DFT results

perovskite LaNiO₃ [R-3c], Be-on-Ni substitution, 12.5% Be / r²SCAN / density of states within about 0.4 eV of the Fermi energy 0.072 states/eV per atom / DOS spin polarization near EF 77.95 % / total spin moment per cell 6 μB / largest atomic spin magnetic moment 1.335 μB
MAX-phase Zr₂InN, Sc-on-Zr substitution, 1 in 16 / r²SCAN / ΔE_sub -0.39 eV
GaVCGe, nanosheet / GGA-PBEsol (remark: doubtful) / work function φ 4.15 eV
Zr₂Sn₃S₅Se₅ [Cm] / HISS / computed Eg 0.96 eV
YbPb₃ [Pm-3m] / GGA-PBEsol / density of states within about 0.2 eV of the Fermi energy 0.448 states/eV per atom
InGaAlSb₃ [P2], Ge-on-Ga substitution, 1 in 4 / HSE / computed maximum bandgap in the neighbourhood of the Fermi energy 0.285 eV / computed highest occupied to lowest unoccupied eigenvalue gap 0.000 eV
TlGeVCl₆ [P312], neutral interstitial Li atom, 27-atom cell, from the pure elements / MACE-MPA-0 (machine-learned potential) / formation enthalpy -2.25 eV
Pd2Al [Pnma], (100) surface, 10.8 Å film / HISS+SOC / work function φ 4.27 eV
V₃Mo₄ [R-3], Re-on-Mo substitution (next to 2 Mo and 6 V), 1 in 16 / MS1 (remark: doubtful: it includes the strain energy of another functional's geometry) / ΔE_sub -0.63 eV
AgZn₂Ga [P4/mmm] / LDA (remark: doubtful: the k-mesh, or the interpolation on it, may be too coarse) / density of states within about 0.4 eV of the Fermi energy 0.272 states/eV per atom
Rh₄CoNi₅ [C2/m] / AM05 / magnetic moment 0.59 μ_B/atom
HfTiMoCo [F-43m], (110) facet, 6.6 Å film / GGA-PBEsol / surface energy 2.50 J/m2
RhAgTe₄ [P2/m] / HSE (remark: doubtful: it includes the strain energy of another functional's geometry) / E_form -0.31 eV atom⁻¹
Cr4Ni [Fmmm], (010) surface, 7.7 Å film / r²SCAN / work function φ 4.87 eV
Nb6WZn [I4/mmm], neutral W vacancy, 32-atom cell, from the pure elements / PET-OMat-S (machine-learned potential) / formation enthalpy 1.75 eV
MgYZn₄ [P6/mmm], neutral Y vacancy, 36-atom cell / GGA-PBEsol / density of states within about 0.4 eV of the Fermi energy 0.441 states/eV per atom